DFT results

At the r²SCAN level, the point defect Co_Ti in Ti2AlN [P63/mmc, no. 194] (1/16 substitution) shows a lattice parameter a of 2.969 angstrom, a lattice parameter c of 13.58 angstrom, an average bond length at the dopant site (3 nearest neighbors) of 2.193 angstrom and a volume change per atom of -0.843 %.